DFT results

hexagonal CaMg₆Ag₄ (#187); DFT (r2SCAN); average Ca Bader charge 1.40 e; average Mg Bader charge 1.38 e; average Ag Bader charge -2.43 e